DFT results

r²SCAN gives an ordered alloy with Pd on 1 of 16 Ru sites in Ru in P63/mmc (neutral Ru15Pd cell of symmetry P-6m2) (remark: good to about 1 Å³) a (V_alloy − V_host) per Pd atom of 1.2 Å^3.